DFT results

Calculations on SnVS2Te2 [P-6m2, #187] with PBE+D3(BJ) yield a magnetization M of 0.14 μ_B/atom.

Calculations on TiTaO4 [Cmmm, #65] with DFT-PBE yield a magnetization M of 0.09 μ_B/atom.

Calculations on VWSSe3 [P3m1, #156] with DFT-PBEsol yield a magnetization M of 0.12 μ_B/atom.

With DFT-PBE, we obtain for MnCu2 [Pnma, #62] a magnetization M of 0.00 μ_B/atom.